Calculated properties

Q: What does r2SCAN give for SnZrSe$_4$ (I$\bar{4}$, #82) ((001)-plane biaxial strain: +1%)?
A: The effective mass of electrons is 0.66 mₑ.

Task: estimate the PBE result for HfTi3O8 (P2) (+3% biaxial strain in the (001) plane) (remark: doubtful).
Answer: effective mass of electrons 2.92 mₑ

Q: What does PBEsol give for Pb$_6$S$_5$Se (Amm2, #38) (P = 1 GPa) (remark: doubtful)?
A: The effective mass of electrons is 0.14 mₑ.

Q: What does PBE give for MgO (magnesia) ((001)-plane biaxial strain: -1.6%)?
A: The effective mass of electrons is 0.35 mₑ.

Task: estimate the AM05 result for Mg$_2$SnSiO$_6$ (Cc, #9).
Answer: effective mass of electrons 0.40 mₑ

Q: What does PBE give for Ga$_2$AlN$_3$ (Cm, #8) (-4.5% (100) biaxial strain, out-of-plane dimension fixed)?
A: The effective mass of electrons is 0.25 mₑ.

Q: What does WC give for BaSnTi2O6 (Amm2)?
A: The effective mass of electrons is 1.00 mₑ.

Task: estimate the rSCAN result for YSc$_4$GaN$_6$ (Cm, #8).
Answer: effective mass of electrons 0.28 mₑ

Task: estimate the LDA result for WS$_2$ (tungsten disulphide) (P6$_3$/mmc, #194) ((0001)-plane biaxial strain: +3.6%).
Answer: effective mass of electrons 0.41 mₑ

Task: estimate the PBEsol result for Cd$_6$S$_5$Se (P3m1, #156) ((10$\bar{1}$0)-plane biaxial strain: +0.8%).
Answer: effective mass of electrons 0.10 mₑ

Q: What does r2SCAN give for Mg$_3$CdZn$_2$Te$_6$ (P3m1, #156)?
A: The effective mass of electrons is 0.15 mₑ.

Task: estimate the PBE result for cubic perovskite lanthanum aluminum oxide ((001)-plane biaxial strain: -0.8%).
Answer: effective mass of electrons 0.56 mₑ

Q: What does GFN1-xTB (tight binding) give for Ag$_3$CuI$_4$ (P$\bar{4}$3m, #215)?
A: The effective mass of electrons is 0.30 mₑ.

Q: What does PBEsol give for LiInO$_2$ (lithium indate) (I4$_1$/amd, #141) (+3% (001) biaxial strain, out-of-plane dimension fixed)?
A: The effective mass of electrons is 0.29 mₑ.

Task: estimate the PBE+D3(BJ) result for SiO2 (P6222) (-1% biaxial strain in the (0001) plane).
Answer: effective mass of electrons 1.18 mₑ
In experiments on SiO2 (amorphous), the electron mass is 0.5 m_e (film, tunnelling effective mass, thermally grown thin oxide, Fowler-Nordheim tunnelling).

Q: What does WC give for In$_2$GaAlO$_6$ (R3, #146) ((0001)-plane biaxial strain: +1.6%)?
A: The effective mass of electrons is 0.18 mₑ.

Task: estimate the PBE result for hexagonal BaTiO3 (P63/mmc) (+1% uniaxial strain along [0001]).
Answer: effective mass of electrons 0.72 mₑ
As measured, unstrained BaTiO3 (P4mm) has an electron mass of 6.5 m_e.

Task: estimate the PBEsol result for CsGeI$_3$ (caesium germanium iodide) (R3m, #160) ((11$\bar{2}$0)-plane biaxial strain: -1%).
Answer: effective mass of electrons 0.19 mₑ

Q: What does r2SCAN give for KLaHf$_2$S$_6$ (P4/mmm, #123)?
A: The effective mass of electrons is 0.29 mₑ.

Q: What does PBE give for Al2GaP2As (Cm)?
A: The effective mass of electrons is 0.18 mₑ.

Q: What does LDA give for SnGeSi$_2$O$_8$ (P1, #1)?
A: The effective mass of electrons is 0.55 mₑ.

Task: estimate the PBE result for LuInN$_2$ (P3m1, #156).
Answer: effective mass of electrons 0.15 mₑ

Task: estimate the LDA result for SrGa$_2$Se$_4$ (strontium selenogallate) (Cccm, #66).
Answer: effective mass of electrons 0.33 mₑ

Task: estimate the PW91 result for InGaN$_2$ (P3m1, #156) (under +1.2% shear between [0001] and [1$\bar{1}$00]).
Answer: effective mass of electrons 0.06 mₑ

Q: What does r2SCAN give for rock-salt SrTe (Fm-3m) (+1.6% biaxial strain in the (001) plane, other dimensions held) (remark: doubtful)?
A: The effective mass of electrons is 0.37 mₑ.

Q: What does revPBE give for Hf2SnPtS8 (P2/m) (-1.6% uniaxial strain along [100])?
A: The effective mass of electrons is 0.48 mₑ.

Task: estimate the PBEsol result for Sc3GaO6 (R3) (at 20 GPa).
Answer: effective mass of electrons 0.89 mₑ

Task: estimate the PBEsol result for ZrGeO$_4$ (zirconium orthogermanate) (P$\bar{4}$2$_1$m, #113).
Answer: effective mass of electrons 0.75 mₑ

Task: estimate the PBE result for Si$_5$Ge$_7$P$_{16}$ (P1, #1) (remark: doubtful: the gap is so narrow that the bands may be inverted).
Answer: effective mass of electrons 0.50 mₑ

Q: What does PBEsol give for Y$_3$AlO$_6$ (Cm, #8)?
A: The effective mass of electrons is 0.44 mₑ.

Q: What does PBEsol give for In2Al3P4As (R3m)?
A: The effective mass of electrons is 0.35 mₑ.

Task: estimate the PW91 result for GaAlN$_2$ (Cm, #8).
Answer: effective mass of electrons 0.24 mₑ